First-principles data

r2SCAN run on orthorhombic CeMgSn (Pnma) finished: states at Fermi level with spin-orbit coupling = 0.39 per eV per atom
r2SCAN+U run on orthorhombic Bi2CoO8Sb (Cmmm) finished: states at Fermi level with spin-orbit coupling = 0.13 per eV per atom